According to DFT-r2SCAN, AlAs [F-43m, cubic] (under [221] uniaxial tensile stress) (remark: not checked against measurements) has an engineering strain at the peak of the tensile stress–strain curve of 20 %.